Computed values

OH-terminated α-cristobalite SiO₂(101) with 4.9 single Si-OH groups per nm², band of the Si-O stretch of OH bonded to Si (mixed with the motion of the slab's own bonds; one mode per cell) at the reacting site after the step O-HfCl3* + H2S → O-HfCl2(SH)* + HCl (earlier: HfCl4 binds at O-H and loses Cl as HCl), 1.6 nm² surface cell / GGA-PBEsol (remark: the product may have lower forms) / mean length of the bonds involved in the stretch 1.624 angstrom
rutile TiO2 with 1 Al for Ti and 1 Ta for Ti in 8 formula units, lowest arrangement found, stress-free, space group Cm, the ideal rutile cell's axes a ≤ b / GGA-PBEsol (remark: the same calculation in r2SCAN+rVV10 missed its lab check; the cell is polar, so this may be a frozen ferroelectric's response; undoped rutile TiO2 comes out much too soft) / soft-mode frequency along the a axis 52 cm^-1 / b-axis soft-mode frequency 52 cm^-1 / wavenumber of the soft transverse optical phonon polarised along c 111 cm^-1 / soft-mode fraction of the ionic dielectric tensor component ε_ion,aa 0.10 / fraction of the b-axis ionic permittivity due to the soft mode 0.10 / relative weight of the soft mode in the phonon part of the permittivity (E ∥ c) 0.17